CsCu3S2(20-1) surface [C2/m]
functional: r2SCAN
surface energy: 0.32 J/m²

KHo(CO3)2(110) surface [C2/c]
functional: r2SCAN
surface energy: 0.54 J/m²

Tl [P63/mmc], (10-12) surface
functional: r2SCAN+rVV10
surface energy: 0.53 J/m²
expt.: Tl (phase not stated): mean surface energy 0.56 J/m² (553 K)

Cu2GaS3(13-3) surface [Cc]
functional: r2SCAN
surface energy: 0.57 J/m²

Ti3Cu4(107) surface [I4/mmm]
functional: r2SCAN
surface energy: 2.15 J/m²

CoNi3Ge4(001) surface [P2_1/m], no spin
functional: RPBE
surface energy: 1.16 J/m²

NbNi12Ga3(001) surface [P4/mmm]
functional: r2SCAN
surface energy: 2.19 J/m²

Hf3Co2Au3(001) surface [P4/mmm]
functional: r2SCAN
surface energy: 1.07 J/m²